We ran r²SCAN+U on Mg3VO4 (No. 139) and found that its atomic volume is 10 Å3/atom. When thallium tetrafluoroborate (TlBF4) (No. 62) is calculated with r²SCAN+rVV10, the ρ is 5.47 g/cm^3, the energy relative to competing phases is -154 meV/atom and the atomization energy per atom is 4.88 eV/atom. When SrTa2Si4O14 (Cmm2) is calculated with DFT-r2SCAN, the E_f is -3.1 eV/atom. We ran DFT-PBEsol on LaNi2CuZn2 (Cmmm) and found that its compression modulus is 117 GPa. We ran DFT-r2SCAN on BaCa2SbN (No. 194) and found that its E_f is -1.2 eV/atom. We ran DFT-r2SCAN on the (011) surface of Mn3FeGe2 (Ibam) and found that its specific surface energy is 1.2 J/m2. We ran perturbation theory (r²SCAN) on CsKIn2Sb8 (No. 3) (temperature: 600, bands: hse06, carriers: electrons, doping: 19) and found that its high-frequency dielectric constant used as input to AMSET is 10.7. We ran DFT-HSE06 on La2ScGaO6 (No. 14) and found that its magnetization M is 0.0 Bohr magnetons per atom. We ran DFT-r2SCAN on Mg2Be2Al2Te7 (No. 5) and found that its compression modulus is 38 GPa. When CuAl3Sb2Te2 (No. 26) is calculated with DFT-HSE06, the calculated bandgap energy is 1.7 eV. When Nb3BN (No. 148) is calculated with DFT-r2SCAN, the ρ is 7.63 g/cm^3, the energy relative to competing phases is 187 meV/atom, the atomization energy per atom is 6.84 eV/atom and the D(EF) is 0.49 per eV per atom. We ran DFT-r2SCAN on La2(SeO3)2(SeO4) (No. 15) and found that its atomic volume is 15 Å3/atom. We ran Boltzmann equation in r²SCAN on AcPaO4 (No. 166) (temperature: 300) and found that its avg. lattice thermal conductivity (LTC) at 300 K with the r2SCAN meta-GGA is 7.2 W/(m K), its smallest principal value of the lattice thermal conductivity tensor at 300 K from the Boltzmann transport equation with r²SCAN is 6.21 W/(m K), its ratio of κL in the most conductive direction to that in the least conductive at 300 K (Boltzmann transport, r²SCAN) is 1.47, its mean relative spectral width of the phonon modes at 300 K from Boltzmann transport theory at the r²SCAN level is 2.56 % and its proportion of κL due to wave-like phonon tunnelling at 300 K (Boltzmann equation, r2SCAN) is 3.67 %. When NaSn3P3 (No. 26) is calculated with DFT-r2SCAN, the magnetization M is 0.0 Bohr magnetons per atom. When ScZr3N (Pm-3m) is calculated with DFT-r2SCAN, the ρ is 5.80 g/cm^3, the energy relative to competing phases is 105 meV/atom, the atomization energy per atom is 5.95 eV/atom and the D(EF) is 0.89 per eV per atom. When BiSbF6 (No. 31) is calculated with Meep, on r²SCAN with the gap of HSE06, the ER of the wire-grid polarizer (WGP) at 193 nm is 12.0 dB and the WGP transmittance at 193 nm is 44 %.